DFT results

1. Rh(acac)3 on Rh(111) precovered with 5.1 × 10¹⁴ H atoms/cm², 1.57 nm² cell, acac: acetylacetonate: rev-vdW-DF2 shortest interfacial C–Rh bond, adsorbate C to surface Rh 2.15 Å, shortest interfacial O–Rh bond, adsorbate O to surface Rh 2.03 Å, maximum C-C bond length within the adsorbate 1.52 Å, longest Rh-O bond length in the adsorbate 2.08 Å, longest C-O bond length in the adsorbate 1.41 Å